Formula & Symmetry & Case & Functional & Result \\
\hline
intermetallic CdIn & P4/nmm & (001)-oriented surface & r2SCAN+rVV10 & work function 4.3 eV \\
TlBa6Zr6TaO21 & R-3 & temperature: 300 & r2SCAN meta-GGA & share of the heat-carrying phonons' scattering that is by four-phonon collisions at 300 K by the Boltzmann equation in r2SCAN 10.5 %; free path beyond which half of the heat is carried at 300 K by the Boltzmann equation in r2SCAN 4.7 nm \\